DFT results

| Compound | Case | Functional | Remark | ¹⁷O quadrupole coupling constant (C_Q) [MHz] |
|---|---|---|---|---|
| amorphous InGaZnO4 of low density (5.53 g/cm³) | O atom (bonded to 1 Ga and 2 Zn; 3.46 Å from the defect) at interstitial H (charge +1; as a hydroxyl; nearest metals Ga at 2.4 Å, Ga at 2.6 Å, Zn at 2.6 Å, Zn at 2.9 Å and Ga at 3.0 Å) | LAK on r2SCAN geometries | such values missed their lab check; a learned potential made the glass | 2.87 |